RbHgBiBrCl5 (P1) by r2SCAN → orientationally averaged electronic relative permittivity ε_r,∞ 3.081, n_∞ (orientational average) 1.755
CdHgZnS3 (Imm2) by PBEsol (remark: doubtful) → orientationally averaged electronic relative permittivity ε_r,∞ 7.763, mean κ_lat (T = 300 K) 2.444 W/(m·K), mean phonon thermal conductivity κ_ph at 300 K, excluding phonon-isotope scattering 2.495 W/(m·K), n_∞ (orientational average) 2.786
BaTiNb2O8 (P-3m1), uniaxial [11-20] strain of -1.5% by r2SCAN → orientationally averaged electronic relative permittivity ε_r,∞ 3.889, n_∞ (orientational average) 1.972
CaIn2O4 (P2_1/m) by r2SCAN → orientationally averaged electronic relative permittivity ε_r,∞ 3.795, n_∞ (orientational average) 1.948
InTaO4 (Cmmm), shear strain of +4.5% between the [010] and [100] directions by LDA → orientationally averaged electronic relative permittivity ε_r,∞ 5.095, n_∞ (orientational average) 2.257
K2Na2SiCN4 (Cm) by r2SCAN+D4 → orientationally averaged electronic relative permittivity ε_r,∞ 3.000, n_∞ (orientational average) 1.732
RbVOBrCl3 (P1) by PBEsol (remark: doubtful) → orientationally averaged electronic relative permittivity ε_r,∞ 3.911, n_∞ (orientational average) 1.978
GeO (P2_13) by PBEsol → orientationally averaged electronic relative permittivity ε_r,∞ 7.033, n_∞ (orientational average) 2.652, linear birefringence (e-ray index minus o-ray index) 0.000 [experiment: GeO (amorphous): refractive index 1.78]